Formula	Space group	Method	Modulus of the gallium nuclear quadrupole coupling e²Qq/h [MHz]	Maximum gallium nuclear quadrupole resonance (NQR) frequency [MHz]
tetragonal Rh-In-Ga compound Rh3InGa2	P4/mmm, tetragonal	r2SCAN meta-GGA	3.18	1.59